DFT results

Au<sub>2</sub>GeP<sub>2</sub> (space group C2/m); r²SCAN, from the Fermi surface; mean intraband plasma frequency 3.01 eV
Y<sub>2</sub>AlSi<sub>2</sub> (space group Immm); r²SCAN, from the Fermi surface; mean intraband plasma frequency 4.01 eV